The reaction C=C + NH3 → C(NH2)-CH of one molecule with one C=C bond in hydrogenated amorphous carbon (a-C:H) with 36% H (modelled as C96H54) (at one 1.36 Å bond picked for a low transition state, with the attacked C bonded to 3 C, and the double bond's other C to 3 C at angles of 117° and 124° to the bond, in the product) was studied in r2SCAN+rVV10 (remark: the glass is a bond-switching model), where its Bader charge of the attacked C equals 0.38 e, its Bader charge of the double bond's other C equals 0.03 e, its Bader charge of the molecule's N equals -1.16 e and its Bader charge of the transferred H equals 0.02 e.